LiZn(CO3)(OH) (Pmn2_1) / r2SCAN / G: 16.8 GPa / Young's modulus: 46.2 GPa / transverse contraction ratio: 0.37 / density: 2.98 g/cm3 / bulk modulus of elasticity: 58.5 GPa / universal elastic anisotropy (AU): 4.0
ScPd6Si4 (P-6m2) / r2SCAN / G: 55.4 GPa / Young's modulus: 150 GPa / transverse contraction ratio: 0.36 / density: 8.04 g/cm3 / bulk modulus of elasticity: 176 GPa / universal elastic anisotropy (AU): 0.50
C5H11NO5S (P-1) / r2SCAN+rVV10 / G: 5.1 GPa / Young's modulus: 13.9 GPa / transverse contraction ratio: 0.35 / density: 1.70 g/cm3 / bulk modulus of elasticity: 14.9 GPa / universal elastic anisotropy (AU): 5.7
Sc8C2N3 (C2/m) / r2SCAN / G: 89.3 GPa / Young's modulus: 216 GPa / transverse contraction ratio: 0.21 / density: 3.61 g/cm3 / bulk modulus of elasticity: 124 GPa / universal elastic anisotropy (AU): 0.23